Simulation summary

| crystal | space group | case | method | remark | minimum principal value of the onsite force-constant tensor Φii of the gold atom [eV/Å²] | on-site IFC of Au (intermediate axis) [eV/Å²] | on-site spring constant k_max of gold in the direction of greatest stiffness [eV/Å²] |
|---|---|---|---|---|---|---|---|
| wurtzite AlN | P63mc | Au on Al's site, charge -2 | HSE06 | from a small supercell, whose images affect the defect strongly | 4.2 | 4.2 | 8.2 |